At the vdW-DF-C09 level, a Sn-for-Sc substitution in orthorhombic perovskite scandium aluminate (substitution level 1/8) shows a total magnetization of the cell of 1 Bohr magnetons and a highest spin moment of any atom of 0.344 Bohr magnetons.
At the DFT (r2SCAN) level, Fe6YSi6 in P6/mmm, hexagonal shows a near-Fermi-level density of states (DOS, window half-width ≈ 0.4 eV) of 0.469 states/eV per atom, a near-E_F spin polarization of -15.40 % and a highest spin moment of any atom of 2.221 Bohr magnetons.
At the hybrid DFT (HSE06) level, the (110) surface of Ti2CoGa in P4/mmm (3.9 Å film) shows a calculated E_g of 0.00 eV.
At the DFT (r2SCAN) level, the (110) AgYLaCa surface in P4mm, tetragonal (12.8 Å thin film) shows a mean nearest-neighbour distance of 3.134 angstrom, a vertical distance between the film's topmost and bottommost nuclei of 10.40 angstrom and a shortest interatomic distance d_min of 2.962 angstrom.
At the r²SCAN+D3(BJ) level, Ag substituting for In in MgAuIn in F-43m (1 in 16) (remark: doubtful) shows a ΔE_sub of 0.79 eV.
According to MS1, a neutral Cu-site vacancy (next to 3 Al and 8 Cu) in Al3Cu7Ru2 in P3m1, trigonal (36-atom cell, chemical potentials of the pure elements) (remark: doubtful: it includes the strain energy of another functional's geometry) has a defect formation energy of 0.48 eV.
At the HISS level, a Sn-for-Sb substitution (next to 3 Pt) in CuPtBa2Sb2 in P-6m2, hexagonal (substitution level 1/8) shows a near-Fermi-level density of states (DOS, window half-width ≈ 0.4 eV) of 0.280 states/eV per atom.
According to PBEsol+D3(BJ), a P-for-Si substitution (site 1 of 4) in PbSi2C3 in P3m1, trigonal (substitution level 1/12) (remark: doubtful: it includes the strain energy of another functional's geometry) has a ΔE_sub of 1.64 eV.
According to optPBE-vdW, the (100) Zn4CdS3Te2 surface in Imm2, orthorhombic (8.1 Å thin film) has a calculated E_g of 1.39 eV.
According to rev-vdW-DF2, the (010) PtBa6S5 surface in C2/m, monoclinic (13.4 Å thin film) (remark: doubtful: it includes the strain energy of another functional's geometry) has a surface energy γ of 0.84 J/m².
According to DFT (r2SCAN), the (101) Ga3PtRu2 surface in P4/mmm, tetragonal (8.6 Å thin film) has a surface energy γ of 2.08 J/m².
At the DFT (r2SCAN) level, the (110) HgSr2Ge surface in Fm-3m, cubic (5.5 Å thin film) shows an IP of 2.77 eV.